Computed values

Sc$_{8}$Ru$_{2}$In in Imm2
functional: r²SCAN
partial DOS of Sc 3d states at E$_{F}$ per eV and Sc atom: 0.70
partial DOS of Ru 4d states at E$_{F}$ per eV and Ru atom: 0.24
partial DOS of In 5s states at E$_{F}$ per eV and In atom: 0.015
partial DOS of In 5p states at E$_{F}$ per eV and In atom: 0.18

Pd$_{2}$Al$_{5}$ in C2/c
functional: r²SCAN
partial DOS of Pd 4d states at E$_{F}$ per eV and Pd atom: 0.097
partial DOS of Al 3p states at E$_{F}$ per eV and Al atom: 0.18

HoPd2Si in #62
functional: r²SCAN
partial DOS of Ho 5d states at E$_{F}$ per eV and Ho atom: 0.44
partial DOS of Pd 4d states at E$_{F}$ per eV and Pd atom: 0.15
partial DOS of Si 3p states at E$_{F}$ per eV and Si atom: 0.32

BaCa$_{2}$Zn$_{6}$ in P6/mmm
functional: r²SCAN
partial DOS of Ba 5d states at E$_{F}$ per eV and Ba atom: 0.96
partial DOS of Ca 3d states at E$_{F}$ per eV and Ca atom: 0.61
partial DOS of Zn 3d states at E$_{F}$ per eV and Zn atom: 0.005

CrFeRh2 in Pmmm
functional: r²SCAN
partial DOS of Cr 3d states at E$_{F}$ per eV and Cr atom: 0.58
partial DOS of Fe 3d states at E$_{F}$ per eV and Fe atom: 0.42
partial DOS of Rh 4d states at E$_{F}$ per eV and Rh atom: 0.49

Sr2PdCu3Sn4 in P-4m2
functional: r²SCAN
partial DOS of Sr 4d states at E$_{F}$ per eV and Sr atom: 0.43
partial DOS of Pd 4d states at E$_{F}$ per eV and Pd atom: 0.29
partial DOS of Cu 3d states at E$_{F}$ per eV and Cu atom: 0.12
partial DOS of Sn 5s states at E$_{F}$ per eV and Sn atom: 0.067
partial DOS of Sn 5p states at E$_{F}$ per eV and Sn atom: 0.51

Pd$_{8}$Zn$_{2}$S in Immm
functional: r²SCAN
partial DOS of Pd 4d states at E$_{F}$ per eV and Pd atom: 0.32
partial DOS of Zn 3d states at E$_{F}$ per eV and Zn atom: 0.007
partial DOS of S 3p states at E$_{F}$ per eV and S atom: 0.54

HfCu$_{2}$Zn in P6$_{3}$/mmc
functional: r²SCAN
partial DOS of Hf 5d states at E$_{F}$ per eV and Hf atom: 1.09
partial DOS of Cu 3d states at E$_{F}$ per eV and Cu atom: 0.12
partial DOS of Zn 3d states at E$_{F}$ per eV and Zn atom: 0.012

SrAu9Zn2 in I41/amd
functional: r²SCAN
partial DOS of Sr 4d states at E$_{F}$ per eV and Sr atom: 0.39
partial DOS of Au 5d states at E$_{F}$ per eV and Au atom: 0.086
partial DOS of Zn 3d states at E$_{F}$ per eV and Zn atom: 0.005

SrZn$_{3}$ in Pmmn
functional: r²SCAN
partial DOS of Sr 4d states at E$_{F}$ per eV and Sr atom: 0.74
partial DOS of Zn 3d states at E$_{F}$ per eV and Zn atom: 0.007

Hf$_{2}$ZrNi$_{4}$As$_{4}$ in Pm
functional: r²SCAN
partial DOS of Hf 5d states at E$_{F}$ per eV and Hf atom: 0.23
partial DOS of Zr 4d states at E$_{F}$ per eV and Zr atom: 0.24
partial DOS of Ni 3d states at E$_{F}$ per eV and Ni atom: 0.17
partial DOS of As 4s states at E$_{F}$ per eV and As atom: 0.006
partial DOS of As 4p states at E$_{F}$ per eV and As atom: 0.064

Hf$_{6}$SnBi in Pm-3
functional: r²SCAN
partial DOS of Hf 5d states at E$_{F}$ per eV and Hf atom: 1.37
partial DOS of Sn 5s states at E$_{F}$ per eV and Sn atom: 0.023
partial DOS of Sn 5p states at E$_{F}$ per eV and Sn atom: 0.22
partial DOS of Bi 6s states at E$_{F}$ per eV and Bi atom: 0.025
partial DOS of Bi 6p states at E$_{F}$ per eV and Bi atom: 0.17

Mn$_{3}$Pd$_{12}$Al in P4/mmm
functional: r²SCAN
partial DOS of Mn 3d states at E$_{F}$ per eV and Mn atom: 0.23
partial DOS of Pd 4d states at E$_{F}$ per eV and Pd atom: 0.88
partial DOS of Al 3p states at E$_{F}$ per eV and Al atom: 0.21

FeCo15Ni4 in P4/mmm
functional: r²SCAN
partial DOS of Fe 3d states at E$_{F}$ per eV and Fe atom: 0.67
partial DOS of Co 3d states at E$_{F}$ per eV and Co atom: 0.73
partial DOS of Ni 3d states at E$_{F}$ per eV and Ni atom: 0.66

SrRh$_{4}$Bi$_{12}$ in Im-3
functional: r2SCAN+rVV10
partial DOS of Sr 4d states at E$_{F}$ per eV and Sr atom: 0.18
partial DOS of Rh 4d states at E$_{F}$ per eV and Rh atom: 0.65
partial DOS of Bi 6s states at E$_{F}$ per eV and Bi atom: 0.076
partial DOS of Bi 6p states at E$_{F}$ per eV and Bi atom: 0.29

rock-salt LaO in Fm-3m
functional: r²SCAN
partial DOS of La 5d states at E$_{F}$ per eV and La atom: 0.73
partial DOS of La 4f states at E$_{F}$ per eV and La atom: 0.23
partial DOS of O 2p states at E$_{F}$ per eV and O atom: 0.058

Sc$_{2}$ZnAs in Amm2
functional: r²SCAN
partial DOS of Sc 3d states at E$_{F}$ per eV and Sc atom: 1.01
partial DOS of Zn 3d states at E$_{F}$ per eV and Zn atom: 0.018
partial DOS of As 4s states at E$_{F}$ per eV and As atom: 0.004
partial DOS of As 4p states at E$_{F}$ per eV and As atom: 0.054

Sr$_{2}$PdIn$_{3}$ in Cm
functional: r²SCAN
partial DOS of Sr 4d states at E$_{F}$ per eV and Sr atom: 0.29
partial DOS of Pd 4d states at E$_{F}$ per eV and Pd atom: 0.13
partial DOS of In 5s states at E$_{F}$ per eV and In atom: 0.039
partial DOS of In 5p states at E$_{F}$ per eV and In atom: 0.30

ZrCu in Cm
functional: r²SCAN
partial DOS of Zr 4d states at E$_{F}$ per eV and Zr atom: 1.31
partial DOS of Cu 3d states at E$_{F}$ per eV and Cu atom: 0.16

YbPt2Si2 in I4/mmm
functional: r²SCAN
partial DOS of Yb 5d states at E$_{F}$ per eV and Yb atom: 0.59
partial DOS of Yb 4f states at E$_{F}$ per eV and Yb atom: 1.15
partial DOS of Pt 5d states at E$_{F}$ per eV and Pt atom: 0.52
partial DOS of Si 3p states at E$_{F}$ per eV and Si atom: 0.42

HoPtIn in P-62m
functional: r²SCAN
partial DOS of Ho 5d states at E$_{F}$ per eV and Ho atom: 1.01
partial DOS of Pt 5d states at E$_{F}$ per eV and Pt atom: 0.25
partial DOS of In 5s states at E$_{F}$ per eV and In atom: 0.026
partial DOS of In 5p states at E$_{F}$ per eV and In atom: 0.82

Y$_{6}$InAs$_{2}$Te$_{3}$ in C2/m
functional: r2SCAN+rVV10
partial DOS of Y 4d states at E$_{F}$ per eV and Y atom: 0.47
partial DOS of In 5s states at E$_{F}$ per eV and In atom: 0.003
partial DOS of In 5p states at E$_{F}$ per eV and In atom: 0.39
partial DOS of As 4s states at E$_{F}$ per eV and As atom: 0.003
partial DOS of As 4p states at E$_{F}$ per eV and As atom: 0.050
partial DOS of Te 5s states at E$_{F}$ per eV and Te atom: 0.003

Cr2NiIr9 in P4/mmm
functional: r²SCAN
partial DOS of Cr 3d states at E$_{F}$ per eV and Cr atom: 0.64
partial DOS of Ni 3d states at E$_{F}$ per eV and Ni atom: 0.97
partial DOS of Ir 5d states at E$_{F}$ per eV and Ir atom: 0.75

Zr$_{5}$Ge$_{3}$ in P6$_{3}$/mcm
functional: r²SCAN
partial DOS of Zr 4d states at E$_{F}$ per eV and Zr atom: 0.59
partial DOS of Ge 4s states at E$_{F}$ per eV and Ge atom: 0.005
partial DOS of Ge 4p states at E$_{F}$ per eV and Ge atom: 0.073

AuSbAs$_{2}$ in R3m
functional: r²SCAN
partial DOS of Au 5d states at E$_{F}$ per eV and Au atom: 0.12
partial DOS of Sb 5s states at E$_{F}$ per eV and Sb atom: 0.036
partial DOS of Sb 5p states at E$_{F}$ per eV and Sb atom: 0.50
partial DOS of As 4s states at E$_{F}$ per eV and As atom: 0.042
partial DOS of As 4p states at E$_{F}$ per eV and As atom: 0.38

Ru in R-3m
functional: r²SCAN
partial DOS of Ru 4d states at E$_{F}$ per eV and Ru atom: 0.77

K$_{2}$Pd$_{2}$NpS$_{4}$ in C2/m
functional: r²SCAN
partial DOS of Pd 4d states at E$_{F}$ per eV and Pd atom: 0.61
partial DOS of Np 6d states at E$_{F}$ per eV and Np atom: 0.043
partial DOS of Np 5f states at E$_{F}$ per eV and Np atom: 0.37
partial DOS of S 3p states at E$_{F}$ per eV and S atom: 0.31

Ba$_{4}$SrBi$_{3}$O$_{12}$ in C2/m
functional: r²SCAN
partial DOS of Ba 5d states at E$_{F}$ per eV and Ba atom: 0.004
partial DOS of Sr 4d states at E$_{F}$ per eV and Sr atom: 0.007
partial DOS of Bi 6s states at E$_{F}$ per eV and Bi atom: 0.089
partial DOS of Bi 6p states at E$_{F}$ per eV and Bi atom: 0.017
partial DOS of O 2p states at E$_{F}$ per eV and O atom: 0.062

Cr$_{3}$CoB$_{3}$ in Cmcm
functional: r²SCAN
partial DOS of Cr 3d states at E$_{F}$ per eV and Cr atom: 0.80
partial DOS of Co 3d states at E$_{F}$ per eV and Co atom: 0.77
partial DOS of B 2p states at E$_{F}$ per eV and B atom: 0.079

Y2Pd4CuAs3 in P-4m2
functional: r²SCAN
partial DOS of Y 4d states at E$_{F}$ per eV and Y atom: 0.55
partial DOS of Pd 4d states at E$_{F}$ per eV and Pd atom: 0.28
partial DOS of Cu 3d states at E$_{F}$ per eV and Cu atom: 0.13
partial DOS of As 4s states at E$_{F}$ per eV and As atom: 0.039
partial DOS of As 4p states at E$_{F}$ per eV and As atom: 0.35

Ag$_{7}$Au$_{3}$Sb in P3m1
functional: r²SCAN
partial DOS of Ag 4d states at E$_{F}$ per eV and Ag atom: 0.044
partial DOS of Au 5d states at E$_{F}$ per eV and Au atom: 0.084
partial DOS of Sb 5s states at E$_{F}$ per eV and Sb atom: 0.073
partial DOS of Sb 5p states at E$_{F}$ per eV and Sb atom: 0.58

Mn$_{2}$CrSi in Fm-3m
functional: r²SCAN
partial DOS of Mn 3d states at E$_{F}$ per eV and Mn atom: 1.03
partial DOS of Cr 3d states at E$_{F}$ per eV and Cr atom: 0.98
partial DOS of Si 3p states at E$_{F}$ per eV and Si atom: 0.34